Simulation summary

- Ge2SSe (Pmc21), +3% biaxial strain parallel to (001): DFT-LDA energy relative to the unstrained cell 11.35 meV/atom, mean in-plane stress, positive in tension 2.955 GPa
- Zr10Al3Sb3 (P-62m): GGA-PBE density of states within about 0.4 eV of the Fermi level 0.649 states/eV per atom
- zinc silicon nitride (R3m): GGA-PBEsol mean electron mass 0.22 electron masses
- Fe4Ta2O9 (P-3c1), +0.75% biaxial strain in the (0001) plane: MACE-MPA-0 (machine-learned potential) energy relative to the unstrained cell 0.976 meV/atom, mean in-plane stress, positive in tension 1.734 GPa